Calculated properties

compound	system	functional	remark	result
aqueous Si–N cleavage of the SiF3-NHSiH3 cluster model of SiN_x with water as the reactant and H3PO4 as the promoter	associative attack at 1 molar etchant, with 3 more water molecules included explicitly	r2SCAN-D4/SMD//B3LYP-D4	this method missed its lab check	Gibbs energy of the first intermediate relative to the separated reactants (adduct, 25 °C) -6.0 kJ/mol
Si–O bond cleavage in SiF3-OSiH3 (a cluster model of SiO2) by HF2⁻ in aqueous solution	no added explicit water, 1 mol L⁻¹ etchant, associative reaction path	ωB97M-V/C-PCM//B3LYP-D4	this method missed its lab check; with so few waters the separated reactants lie too high, so the etchant seems too reactive	Gibbs energy of the first intermediate relative to the separated reactants (adduct, 25 °C) -31.2 kJ/mol; Gibbs energy of the second transition state relative to the separated reactants (Si-F forms and H transfer, 25 °C) 31.2 kJ/mol; Gibbs energy of the second intermediate relative to the separated reactants (adduct, 25 °C) -42.4 kJ/mol; Gibbs energy of the third transition state relative to the separated reactants (Si-O breaks, 25 °C) -31.0 kJ/mol; Gibbs energy of the product complex relative to the separated reactants (25 °C) -48.2 kJ/mol
SiF3-N(SiH3)2 + HF reaction in water (Si–N bond breaking, silicon nitride cluster model)	associative attack at 1 molar etchant, with 6 more water molecules included explicitly	r2SCAN-D4/SMD//B3LYP-D4	this method missed its lab check	Gibbs energy of the first intermediate relative to the separated reactants (adduct, 25 °C) -16.9 kJ/mol; Gibbs energy of the second transition state relative to the separated reactants (Si-O forms, 25 °C) 15.5 kJ/mol; Gibbs energy of the second intermediate relative to the separated reactants (adduct, 25 °C) 8.1 kJ/mol; Gibbs energy of the third transition state relative to the separated reactants (2 H transfers, 25 °C) 2.9 kJ/mol; Gibbs energy of the third intermediate relative to the separated reactants (adduct, 25 °C) -31.6 kJ/mol; Gibbs energy of the fourth transition state relative to the separated reactants (H transfer, 25 °C) -28.6 kJ/mol
the aqueous oxidation of the Ge-Si bond of Ge(SiH3)2(OH)-SiH3 (a cluster model of SiGe) by H2O2	3 further explicit waters, etchant at 1 mol/L, multistep oxidation	ωB97M-V/C-PCM//B3LYP-D4	this method missed its lab check	Gibbs energy of the first intermediate relative to the separated reactants (with the bond whole, 25 °C) 85.2 kJ/mol; Gibbs energy of the second intermediate relative to the separated reactants (with the bond whole, 25 °C) 47.5 kJ/mol; Gibbs energy of the third intermediate relative to the separated reactants (with the bond broken and nothing in its place, 25 °C) 43.2 kJ/mol; Gibbs energy of the fourth transition state relative to the separated reactants (Ge-O forms and O-O breaks, 25 °C) 71.9 kJ/mol; Gibbs energy of the product complex relative to the separated reactants (25 °C) -425.9 kJ/mol
Ta-O bond breaking by H2O2(aq), without O-O scission, in Ta2O5 modeled as a TaO(OH)2-OTaO(OH)2 cluster	3 additional explicit waters, etchant concentration 1 mol/L, via initial coordination of the entering group to the metal	LC-ωPBE-D3(BJ)/SMD//B3LYP-D4	this method missed its lab check; includes the metal's uptake of water; the metal may hold too few waters; forms with a further bridge, which can be much lower, were left out	Gibbs energy of the first intermediate relative to the separated reactants (with the bond whole and a new group other than water on the metal, 25 °C) -90.0 kJ/mol; Gibbs energy of the second intermediate relative to the separated reactants (with the bond whole and a new group other than water on the metal, 25 °C) -92.2 kJ/mol; Gibbs energy of the third transition state relative to the separated reactants (2 H transfers, 25 °C) -51.2 kJ/mol
breaking of the In-O bond in [In(OH)3-OSi(OH)3]⁻ (a model cluster for indium silicate) by H3PO4 in aqueous solution	3 additional explicit waters, etchant concentration 1 mol/L, via initial coordination of the entering group to the metal	r2SCAN-D4/SMD//B3LYP-D4	this method missed its lab check; a structure keeps a stray imaginary mode; includes the metal's uptake of water; the metal may hold too few waters; forms with a further bridge, which can be much lower, were left out	Gibbs energy of the first intermediate relative to the separated reactants (with the bond whole and a new group other than water on the metal, 25 °C) -83.5 kJ/mol
aqueous cleavage of the Si-O bond of Si(OSi(OH)3)(OH)2-OSi(OH)3 (a cluster model of SiO2) by HF2⁻	associative attack at 1 molar etchant, with 3 more water molecules included explicitly	ωB97M-V/C-PCM//B3LYP-D4	this method missed its lab check	Gibbs energy of the first intermediate relative to the separated reactants (adduct, 25 °C) 13.7 kJ/mol
aqueous-phase scission of the gallium–arsenic bond in Ga(OH)2(H2O)-AsH2 (a molecular model for GaAs) by H2SO4	with 3 extra waters treated explicitly, 1 mol L⁻¹ preassembled etchant, metal first coordinates the incoming group	ωB97M-V/SMD//B3LYP-D4	this method missed its lab check; includes the metal's uptake of water; the metal may hold too few waters	Gibbs energy of the first intermediate relative to the separated reactants (with the bond whole and no new group other than water on the metal, 25 °C) -18.5 kJ/mol